First-principles data

Compound & System & Functional & Remark & ΔE_vac(doped) − ΔE_vac(undoped) with ΔE_vac taken as positive minus negative polar face [eV] \\
\hline
Pca2_1 HfO2 (001) slab in vacuum (6 cation layers) & polar axis c, 1×2 cell, with 2 × (OH⁻ added on the positive face and H⁺ added on the negative face), doped with 1 Al for Hf and 1 F for O per 52 Å² cell, dopants in the outermost cation layer at the polarization's negative face & r2SCAN on r2SCAN+rVV10 geometries & not checked against measurements; sensitive to the arrangement of H & -1.08 \\